Computed values

1. Bi2In2SO5 (space group P1): r2SCAN meta-GGA energy of formation -1.28 eV per atom
2. rhombohedral YSI (space group R-3m, no. 166): TM (remark: doubtful: it includes the strain energy of another functional's geometry) energy of formation -2.00 eV per atom
3. trigonal Cu2ZrP2 (space group P-3m1, no. 164): r2SCAN meta-GGA energy of formation -0.78 eV per atom
4. MoCoSi (space group P-62m): MACE-MPA-0 (machine-learned potential) energy of formation -0.46 eV per atom
5. YRu2P2 (space group I4/mmm): HSE06 hybrid DFT energy of formation -1.27 eV per atom
6. Ag2HgGeS2Te2 (space group Fmm2): PBEsol+D3(BJ) (remark: doubtful: it includes the strain energy of another functional's geometry) energy of formation -0.07 eV per atom
7. tetragonal cobalt disilicide (space group I4/mcm, no. 140): DFT (PBEsol) energy of formation -0.48 eV per atom [expt.: CoSi2 (Fm-3m): formation enthalpy -24.6 kcal/mol (298 K)]
8. orthorhombic MgCd2Zn3S6 (space group Pmm2, no. 25): r2SCAN meta-GGA energy of formation -1.04 eV per atom